Calculated properties

[rev-vdW-DF2] SiHBr* dissociation to SiH* and Br* on C54-phase TiSi2(131) with mixed Si/Ti termination (indexed with a < b < c) (remark: this method missed its lab check): activation barrier from the adsorbed reactant = 0.04 eV
[r²SCAN] Si (Fd-3m, cubic), slip by 1/2[1-10] on the (111) plane, shuffle set, 3% tensile strain normal to the slip plane, including work against the constant normal stress: slip vector length = 3.850 Å
[PBEsol + non-self-consistent spin-orbit coupling on rescaled r2SCAN geometries] IrAl (Pm-3m, cubic), freestanding 0.64-nm-thick (110)-oriented thin film, 3-layer slab at 300 K, current in the [001] direction (remark: not checked against measurements): ballistic conductance per width (Fermi level shifted by -0.2 eV) = 8.45 G₀/nm, ballistic conductance per width (Fermi level shifted by -0.1 eV) = 8.98 G₀/nm, ballistic conductance per width (Fermi level shifted by +0.1 eV) = 8.07 G₀/nm, ballistic conductance per width (Fermi level shifted by +0.2 eV) = 8.00 G₀/nm
[r²SCAN] asymmetric 52.2° grain boundary (3 -4 0)/(2 -11 10) (Σ75) in fcc Rh (remark: not checked against measurements): grain boundary energy = 1.53 J/m²
[r2SCAN ΔSCF on r2SCAN+rVV10 geometries] pristine β-Si3N4(0001), Al atom (bonded to 3 N of the surface) of reacted AlMe3 (split into Al (on N) and 3 × CH3 (on Si)), surface coverage 0.67 nm⁻² (remark: its lab check passed, but had no case like this; the surface is metastable, as it has a lower form; its calibration, in a metal, may not carry over; other products may be lower): core-level Al 2p3/2 binding energy (from the vacuum level of the adsorbate-free surface, calibrated to one measured line) = 80.32 eV
[r2SCAN+rVV10] clean Mo(110), band of the up-and-down vibration of H bonded to three Mo (mixed with the in-plane vibration of H bonded to three Mo; one mode per cell) at the reacting site before the step Cl* + H* → HCl (earlier: HCl dissociates at a bond to H), 1.1 nm² surface cell (remark: not checked against measurements): infrared intensity (per cell, field normal to the surface) = 0.2 km/mol
[r2SCAN+rVV10 with HSE06 band edges] 2H-WSe2 (P63/mmc), Mn on W's site (remark: less sure for a partly filled d or f shell; a charge may not be stable; this method missed its lab check): transition level above valence band (-1/-2) = 1.43 eV, transition level below conduction band (-1/-2) = 0.07 eV
[HSE] α-Al2O3 (R-3c), interstitial H, charge -1: on-site force constant of H (softest direction) = 6.6 eV/Å², on-site force constant of H (intermediate direction) = 6.6 eV/Å², on-site force constant of H (stiffest direction) = 17.4 eV/Å²